With r2SCAN+rVV10, we obtain for Ti8FeCo3In4 intermetallic (space group P1) a theoretical band gap of 0.00 eV.
With PBEsol+DMFT, we obtain for Hf2Rh2Zn intermetallic (space group Immm) a theoretical band gap of 0.00 eV.
Calculations on Ge3Bi2Te6 (space group R3m) (P = 4 GPa) with optPBE-vdW yield a theoretical band gap of 0.00 eV. In the lab, Ge3Bi2Te6 (R-3m) at ambient pressure shows a band gap of 0.24 eV (0 K).
With DFT (r2SCAN), we obtain for Ti8Ge (titanium germanide) (space group I4/mmm) (uniaxial strain ε = +2% along [110]) a theoretical band gap of 0.00 eV.